We ran r2SCAN on AgBiP2O7 (P21/c) and found that its electron effective mass m* is 0.84 mₑ.
When Ca4LaTe5 (I4/mmm) is calculated with r²SCAN+rVV10, the ε″ (interband, 3 eV) is 3.1 and the ε″ (interband, 5 eV) is 8.7.